crystal; system; theory; bond length from In to the ligand's phosphoryl O [Å]; shortest In–O_w bond distance [Å]; maximum In–O distance to coordinated water [Å]
[In(H2P2O7)(H2O)5]+ (solvent: water); "octahedral, singlet, ligand bound by 1 phosphoryl O, protonated at phosphoryl O ×2; ligand, in any protonation state: pyrophosphate"; B3LYP-D4/C-PCM with no outer waters; 2.097; 2.186; 2.232